First-principles data

We ran r²SCAN ΔSCF on r²SCAN+rVV10 geometries on a surface Hf atom (bonded to 4 F and 4 O; 2.2 Å below the adsorbate-free surface's top heavy atom) beside reacted AlMe3 (split into CH3Al (on F) and C2H6 (with no bond to the surface)) on fluorinated (-111) surface of monoclinic HfO2 with 18.3 F atoms per nm² (adsorbed at a surface density of 0.76 × 10¹⁴ per cm²) (remark: its lab check passed, but had no case like this; the surface is metastable, as it has a lower form; other products may be lower; less sure, as electrons probably drifted into a level that the hole pulls down; less sure for a transition metal in a compound) and found that its Hf 4f7/2 relative binding energy (substrate line set to zero) is 1.07 eV and its final-state contribution to the Hf 4f7/2 core-level shift relative to the substrate peak is 0.26 eV.